With PET-OMat-S (machine-learned potential), we obtain for Ag3Cl2Br (space group Immm) a ΔH_f of -0.52 eV atom⁻¹.
With MACE-MPA-0 (machine-learned potential), we obtain for La2Cu2Ag (space group P4/mbm) a ΔH_f of -0.22 eV atom⁻¹.
Calculations on CSi2 (space group P3m1) with PET-OMat-S (machine-learned potential) yield a ΔH_f of 0.48 eV atom⁻¹.
Calculations on TiGeO4 (space group P6_3mc) with MACE-MPA-0+D3(BJ) (machine-learned potential) yield a ΔH_f of -2.40 eV atom⁻¹.
With DFT (PBE), we obtain for In2Sc4SbAs (space group P4/mmm) (remark: doubtful: it includes the strain energy of another functional's geometry) a ΔH_f of -0.56 eV atom⁻¹.
Calculations on Ti2HfPb3O9 (space group P4mm) with DFT (PBEsol) (remark: doubtful: it relaxed to a cell whose proportions differ from the given one's by over 8%) yield a ΔH_f of -2.50 eV atom⁻¹.
Calculations on Ni2IrTiSi8 (space group Cmmm) with PET-OMat-S (machine-learned potential) yield a ΔH_f of -0.30 eV atom⁻¹.
Calculations on Si4Ge2CSn (space group P3m1) (P3m1-type order, 27% pairs of dissimilar atoms) with PET-MAD-S 1.6 (machine-learned potential) yield a ΔH_f of 0.31 eV atom⁻¹.
Calculations on AlGaNP (space group P3m1) with DFT (PBE) yield a ΔH_f of -0.44 eV atom⁻¹.
With r2SCAN meta-GGA, we obtain for InBP2 (space group P-3m1) (remark: doubtful: it includes the strain energy of another functional's geometry) a ΔH_f of 0.31 eV atom⁻¹.
With PET-OMat-S (machine-learned potential), we obtain for HgGe4S5 (space group I4/mmm) a ΔH_f of -0.17 eV atom⁻¹.
With DFT (PBEsol), we obtain for SnZr2O3 (space group P-6m2) a ΔH_f of -2.21 eV atom⁻¹.
Calculations on TiTaN2 (space group P-6) with RPBE (remark: doubtful: it includes the strain energy of another functional's geometry) yield a ΔH_f of -1.15 eV atom⁻¹.
With r2SCAN meta-GGA, we obtain for La4N3F3 (space group P2/m) a ΔH_f of -2.62 eV atom⁻¹.
Calculations on In8PAs7 (space group R3) with PET-OMat-S+D3(BJ) (machine-learned potential) yield a ΔH_f of -0.09 eV atom⁻¹.
Calculations on Al4Ga3PAs6 (space group Cm) with WC (remark: doubtful: it includes the strain energy of another functional's geometry) yield a ΔH_f of -0.40 eV atom⁻¹.